First-principles data

Task: estimate the r2SCAN+rVV10 result for C₈H₆BrIN₂O₃ in #2.
Answer: energy above hull 420 meV/atom, cohesive energy 4.73 eV/atom, density 2.49 g/cm³ and formation energy with spin-orbit coupling -0.120 eV/atom